DFT results

* amorphous MoO3 with 4.1 OH per nm² (a model of molybdenum's native oxide), reaction C2H3O2* + H2O → AcOH + OH* at a full inhibitor layer of acetic acid (bound by AcOH + OH* → C2H3O2* + H2O; 4.1 per nm²), 1.46 nm² cell: r²SCAN+rVV10 (remark: this method missed its lab check on layers' densities and losses; from a constrained structure, not a true saddle; one patch of a glass that a learned potential made) energy barrier with respect to the adsorbed state 0.53 eV, transition-state energy relative to the separated reactants 0.07 eV
* clean TiN(100) surface, reaction 2 CH3SO3* → C2H6SO3* + SO3* at a full inhibitor layer of methanesulfonic acid (bound by MeSO3H → CH3SO3* + ½ H2; 5.6 per nm²), simulation cell cross-section 1.78 nm²: optB88-vdW//r²SCAN+rVV10 (remark: r2SCAN+rVV10 missed its lab check on layers' densities and losses) activation barrier 2.61 eV
* bare Mo(110) surface, reaction MoF6 → MoF5* + F* at a full inhibitor layer of butylphosphonic acid (bound by BuPO3H2 → PC4H10O3* + ½ H2; 5.9 per nm²), simulation cell cross-section 1.54 nm²: optB88-vdW//r²SCAN+rVV10 (remark: not checked against measurements; a structure isn't fully relaxed; from a constrained structure, not a true saddle; its electronic state is in doubt; the adsorbed precursor is ionized, so this holds only at about one per cell; the inhibitors move aside, over an unknown barrier) energy barrier with respect to the adsorbed state 6.41 eV
* GaN(0001), with OH on three in four of the top Ga atoms and H2O on the rest, reaction Mo(CO)6 → Mo(CO)5* + CO, 1.05 nm² cell: r²SCAN+rVV10 (remark: this method missed its lab check on barriers; the polar slab has an unscreened field; the slab has a lower form) energy barrier with respect to the adsorbed state 1.36 eV, transition-state energy relative to the separated reactants 0.92 eV
* OH-terminated amorphous HfO$_2$ (6.7 OH nm⁻²), reaction C5H7O2* + H2O → Hacac + OH* at a full inhibitor layer of acetylacetone (enol) (bound by Hacac + OH* → C5H7O2* + H2O; 3.3 per nm²), simulation cell cross-section 1.19 nm²: r²SCAN+rVV10 (remark: this method missed its lab check on layers' densities and losses; a lower path may exist; one patch of a glass that a learned potential made; the saddle may be that of another motion) energy barrier with respect to the adsorbed state 2.06 eV, transition-state energy relative to the separated reactants 1.14 eV
* W(110)-(2×1)-O (0.5 ML, threefold hollow sites), reaction MoCl5 → MoCl4* + Cl* at a full inhibitor layer of butanethiol (bound by BuSH → C4H9S* + ½ H2; 5.3 per nm²), simulation cell cross-section 1.70 nm²: rev-vdW-DF2//r²SCAN+rVV10 (remark: not checked against measurements; a higher saddle may lie on the way; an inhibitor lifts off the surface, over an unknown barrier; an unconfirmed saddle; includes a rearrangement of the surface; the adsorbed precursor is ionized, so this holds only at about one per cell; the inhibitors move aside, over an unknown barrier) energy barrier with respect to the adsorbed state 2.29 eV
* bare Ru(0001) surface, reaction C4H11O3Si* + H2 → Si(nBu)(OH)3 + H* at a full inhibitor layer of butyltrihydroxysilane (bound by Si(nBu)(OH)3 → SiC4H11O3* + ½ H2; 5.1 per nm²), simulation cell cross-section 1.57 nm²: rev-vdW-DF2//r²SCAN+rVV10 (remark: r2SCAN+rVV10 missed its lab check on layers' densities and losses) energy barrier with respect to the adsorbed state 0.67 eV, transition-state energy relative to the separated reactants 0.55 eV
* OH-terminated amorphous Al$_2$O$_3$ (7.2 OH nm⁻²), reaction O-H* + Ru(dmpd)2 → O-Ru(dmpd)* + Hdmpd (Ru(dmpd)2 = bis(2,4-dimethylpentadienyl)ruthenium), simulation cell cross-section 2.22 nm²: r²SCAN+rVV10 (remark: this method missed its lab check on barriers; a lower path may exist; one patch of a glass that a learned potential made; the saddle may be that of another motion; the slab has a lower form) energy barrier with respect to the adsorbed state 1.26 eV, transition-state energy relative to the separated reactants 0.09 eV
* amorphous WO3 with 4.1 OH per nm² (a model of tungsten's native oxide), carrying the product of O-H* + Ru(dmbd)(CO)3 → O-Ru(CO)3(dmbd·H)*, reaction Ru(CO)3(dmbd·H)* + H2 → RuH(CO)3* + dmbd·H2, simulation cell cross-section 1.46 nm²: r²SCAN+rVV10 (remark: not checked against measurements; a higher saddle may lie on the way; one patch of a glass that a learned potential made) energy barrier with respect to the adsorbed state 1.15 eV, transition-state energy relative to the separated reactants 1.05 eV
* Cu2O(100) with 5.6 bridging OH per nm² (a model of copper's native oxide), carrying the product of O-H* + RuCpEt(CO)2 → O-RuEt(CO)2* + CpH, reaction RuEt(CO)2* + H2 → RuH(CO)2* + C2H6, 1.43 nm² cell: rev-vdW-DF2//r²SCAN+rVV10 (remark: not checked against measurements; a higher saddle may lie on the way; the path was followed in a higher electronic state; the precursor's own reaction is doubtful) energy barrier with respect to the adsorbed state 1.11 eV, transition-state energy relative to the separated reactants 1.05 eV
* wurtzite CoO(0001) with 5.7 bridging OH per nm² (a model of cobalt's native oxide), reaction Mo(C6H6)2 → Mo(C6H6)* + C6H6, 1.40 nm² cell: HSE06-D3(BJ)//r²SCAN+rVV10 (remark: r2SCAN+rVV10 missed its lab check on barriers; a lower path may exist) energy barrier with respect to the adsorbed state 1.09 eV
* β-Si3N4(0001) with 6.0 Si-H and 6.0 NH per nm², reaction Si-H* + MoF6 → Si-F* + MoHF5, 1.50 nm² cell: optB88-vdW//r²SCAN+rVV10 (remark: r2SCAN+rVV10 missed its lab check on barriers; includes a rearrangement of the surface; the adsorbed molecule has a nearly broken bond) energy barrier with respect to the adsorbed state 1.74 eV
* OH-functionalized 4H-SiC(0001) with one group on each top-layer Si atom, reaction Mo(PhEt)2 → Mo(PhEt)* + PhEt (Mo(PhEt)2 = bis(ethylbenzene)molybdenum), simulation cell cross-section 0.98 nm²: HSE06-D3(BJ)//r²SCAN+rVV10 (remark: r2SCAN+rVV10 missed its lab check on barriers; a lower path may exist; an electron probably moves on adsorption; crowded by its periodic images; on the hexagonally stacked one of this polytype's two terraces; the path was followed in a higher electronic state; the saddle covers only part of the step; the saddle may be that of another motion) energy barrier with respect to the adsorbed state 2.32 eV
* c(2×2)-Cl phase on Cu(100), half a monolayer in the fourfold hollow sites, reaction HfCl4 → HfCl4 (which only trades Cl with the surface, and is left with no bond to it), simulation cell cross-section 1.01 nm²: RPBE//r²SCAN+rVV10 (remark: r2SCAN+rVV10 missed its lab check on barriers) energy barrier with respect to the adsorbed state 1.69 eV, transition-state energy relative to the separated reactants 2.02 eV
* a-Si$_2$N$_2$O with mixed termination (1.7 NH$_2$ + 3.4 OH + 3.4 NH per nm²), reaction N-H* + RuCp2 → N-Ru(C5H5)* + CpH (RuCp2 = bis(cyclopentadienyl)ruthenium), simulation cell cross-section 1.18 nm²: rev-vdW-DF2//r²SCAN+rVV10 (remark: r2SCAN+rVV10 missed its lab check on barriers; its edge-sharing tetrahedra may be unusually reactive; one patch of a glass that a learned potential made; the slab has a lower form) energy barrier with respect to the adsorbed state 2.29 eV, transition-state energy relative to the separated reactants 1.61 eV
* clean TiC(100) surface, reaction MoOCl4 → MoOCl3* + Cl*, simulation cell cross-section 1.21 nm²: rev-vdW-DF2//r²SCAN+rVV10 (remark: r2SCAN+rVV10 missed its lab check on barriers) energy barrier with respect to the adsorbed state 0.61 eV, transition-state energy relative to the separated reactants -2.91 eV
* O-Ru(C$_5$H$_5$)*-bearing amorphous TiO$_2$ (4.1 OH per nm²) from O-H* + Ru(C5H5)2 → O-Ru(C$_5$H$_5$)* + C5H6, reaction Ru(C5H5)* + H2 → RuH* + CpH, simulation cell cross-section 1.46 nm²: HSE06-D3(BJ)//r²SCAN+rVV10 (remark: not checked against measurements; a higher saddle may lie on the way; includes a rearrangement of the surface; one patch of a glass that a learned potential made; the adsorbed and transition states count from slightly different forms of the surface; the reference surface relaxed to a lower form) energy barrier with respect to the adsorbed state 1.42 eV
* bare TaN(100) (cubic, distorted), reaction Hf(OiPr)4 → Hf(OiPr)3* + OiPr* (Hf(OiPr)4 = tetraisopropoxohafnium), simulation cell cross-section 1.54 nm²: optB88-vdW//r²SCAN+rVV10 (remark: r2SCAN+rVV10 missed its lab check on barriers; a structure isn't fully relaxed; its electronic state is in doubt; the ideal slab's distortion is peculiar to this cell) energy barrier with respect to the adsorbed state 1.80 eV, transition-state energy relative to the separated reactants -2.70 eV
* bare Ir(111) surface, reaction C4H9S* → C4H8 + SH* at a full inhibitor layer of butanethiol (bound by BuSH → C4H9S* + ½ H2; 5.7 per nm²), simulation cell cross-section 1.59 nm²: RPBE//r²SCAN+rVV10 (remark: r2SCAN+rVV10 missed its lab check on layers' densities and losses; a structure isn't fully relaxed) activation barrier 1.65 eV
* methylated amorphous SiO$_2$ with 2.8 × 10¹⁴ Si-CH$_3$/cm² and 1.4 × 10¹⁴ OH/cm² (SiOCH model), reaction OH* + PhPO3H2 → C6H6O3P* + H2O (PhPO3H2 = phenylphosphonic acid), simulation cell cross-section 1.45 nm²: rev-vdW-DF2//r²SCAN+rVV10 (remark: r2SCAN+rVV10 missed its lab check on barriers; a higher saddle may lie on the way; one patch of a glass that a learned potential made; the slab may have a lower form) energy barrier with respect to the adsorbed state 0.96 eV, transition-state energy relative to the separated reactants -0.36 eV
* (2×1)-reconstructed Si$_{0.5}$Ge$_{0.5}$(100) with each dimer atom capped by one H, reaction Ge-H* + MoCl5 → Ge-MoCl4* + HCl, simulation cell cross-section 1.22 nm²: rev-vdW-DF2//r²SCAN+rVV10 (remark: r2SCAN+rVV10 missed its lab check on barriers; one random arrangement of the alloy) energy barrier with respect to the adsorbed state 0.54 eV, transition-state energy relative to the separated reactants -0.26 eV
* disordered RuO$_2$ layer on Ru(0001), with 3.8 OH per nm² (a model of ruthenium's native oxide), reaction RuCpEt(CO)2 → Ru(C5H5)Et(CO)* + CO* (RuCpEt(CO)2 = dicarbonyl(cyclopentadienyl)(ethyl)ruthenium), simulation cell cross-section 1.57 nm²: rev-vdW-DF2//r²SCAN+rVV10 (remark: r2SCAN+rVV10 missed its lab check on barriers; its electronic state is in doubt; one patch of a glass that a learned potential made) energy barrier with respect to the adsorbed state 1.31 eV, transition-state energy relative to the separated reactants 0.49 eV